| Compound | System | Functional | Remark | Result |
|---|---|---|---|---|
| β-Si$_3$N$_4$(0001) (NH$_2$: 6.0 nm⁻², NH: 6.0 nm⁻²) | band of the wag of NH2 bonded to Si (one mode per cell) at the reacting site before the step N-H* + N-Hf(NH2)3* → (N)2Hf(NH2)2* + NH3 (earlier: HfCl4 binds at N-H and loses Cl as HCl, then NH3 replaces the grafted group's Cl with NH2, releasing HCl (three times)), simulation cell of 1.5 nm² | GGA-PBEsol | not checked against measurements; less sure, as it couples to atoms that were held | infrared intensity (per cell, field normal to the surface) 2.7 km/mol |
| α-cristobalite SiO2(101) with 4.9 single silanols per nm² | band of the bend of OH bonded to Hf (mixed with the torsion of OH bonded to Si; one mode per cell) at the reacting site after the step Hf-O-H* + HfCl4 → Hf-O-HfCl3* + HCl (earlier: HfCl4 binds at O-H and loses Cl as HCl, then H2O replaces the grafted group's Cl with OH, releasing HCl (three times)), 1.6 nm² cell | rev-vdW-DF2 | not checked against measurements; the product may have lower forms | infrared intensity (per cell, field normal to the surface) 4.8 km/mol |
| Ir(111), with a quarter layer of O in fcc hollows (2×2) | band of the Ir-C stretch of CH2 bonded to C and Ir (one mode per cell) at the reacting site after the step Ru(EtCp)2 → C14H17Ru* + H* (Ru(EtCp)2 dissociates at a C-H bond of an ethyl's CH3), simulation cell of 1.0 nm² | r²SCAN+rVV10 | not checked against measurements; the product may have lower forms | infrared intensity (per cell, field normal to the surface) 0.1 km/mol |
| bare aluminum (111) substrate | band of the skeletal bend at N bonded to two Al and two C (mixed with the symmetric Al-N stretch of N bonded to two Al and two C; one mode per cell) at the reacting site before the step SiMe3* → SiMe2* + Me* (earlier: SiMe3(NMe2) dissociates at its bond to NMe2), simulation cell of 1.1 nm² | r²SCAN+rVV10 | not checked against measurements | infrared intensity (per cell, field normal to the surface) 4.1 km/mol |
| Si(111), with one OH on each top Si atom | band of the symmetric Si-C stretch of CH3 bonded to Si (mixed with the symmetric Si-O stretch of O bonded to two Si; one mode per cell) at the reacting site after the step O-H* + SiMe3(NMe2) → O-SiMe3* + HNMe2, 1.2 nm² cell | rev-vdW-DF2 | not checked against measurements; an idealized termination; the product may have lower forms | infrared intensity (per cell, field normal to the surface) 1.7 km/mol |
| bare Ru(0001) | band of the antisymmetric C-H stretch of CH3 bonded to N (2 modes per cell) at the reacting site before the step SiMe3* → SiMe2* + Me* (earlier: SiMe3(NMe2) dissociates at its bond to NMe2), 1.0 nm² cell | rev-vdW-DF2 | not checked against measurements | infrared intensity (per cell, field normal to the surface) 0.0 km/mol |
| amorphous InGaZnO4 with 6.9 OH per nm² | band of the bend of OH bonded to Ga and In (the 2nd highest in wavenumber of 3 such; one mode per cell) at the reacting site before the step O-H* + AlMe3 → O-AlMe2* + CH4, 1.2 nm² cell | r²SCAN+rVV10 | not checked against measurements; one small patch, and a learned potential made the glass | infrared intensity (per cell, field normal to the surface) 10 km/mol |
| aminated monoclinic-phase HfO$_2$(001) surface with 3.8 nm⁻² bridging NH$_2$ plus 3.8 nm⁻² bridging OH | band of the antisymmetric N-H stretch of NH2 bonded to two Hf (one mode per cell) at the reacting site before the step N-H* + SiMe3(NMe2) → N-SiMe3* + HNMe2, simulation cell of 1.1 nm² | GGA-PBEsol | not checked against measurements; rough, from few k-points | infrared intensity (per cell, summed over both in-plane directions) 3.9 km/mol |
| bare rhodium (111) substrate | band of the C-C stretch of CH bonded to two C and Co (the lower in wavenumber of 2 such; one mode per cell) at the reacting site after the step CoCp(CO)2 → Co(C5H5)(CO)* + CO*, simulation cell of 1.0 nm² | r²SCAN+rVV10 | not checked against measurements; the product may have lower forms | infrared intensity (per cell, field normal to the surface) 0.7 km/mol |
| OH-terminated α-Al$_2$O$_3$(0001) with 15.3 bridging OH nm⁻² | band of the antisymmetric C-H stretch of CH3 bonded to C (mixed with the C-H stretch of CH2 bonded to two C; 2 modes per cell) at the reacting site after the step O-H* + Si(nPr)Cl3 → O-Si(nPr)Cl2* + HCl, simulation cell of 1.4 nm² | GGA-PBEsol | not checked against measurements; the product may have lower forms | infrared intensity (per cell, field normal to the surface) 10 km/mol |
| bare molybdenum (110) substrate | band of the antisymmetric N-C stretch of CH bonded to two C and N (mixed with the rock of CH3 bonded to C; C-C stretch of CH3 bonded to C; one mode per cell) at the reacting site after the step SiH3(NiPr2) → SiH3* + NiPr2*, simulation cell of 1.1 nm² | GGA-PBEsol | not checked against measurements; the product may have lower forms | infrared intensity (per cell, field normal to the surface) 0.0 km/mol |
| H-terminated Si$_{0.5}$Ge$_{0.5}$(100)-(2×1) (one H per dimer atom) | band of the Ge-H stretch of GeH bonded to Ge and two Si (one mode per cell) at the reacting site before the step Si-H* + Hf(NEtMe)4 → Si-Hf(NEtMe)3* + HNEtMe, simulation cell of 1.2 nm² | r²SCAN+rVV10 | not checked against measurements; one random arrangement of the alloy | infrared intensity (per cell, field normal to the surface) 16 km/mol |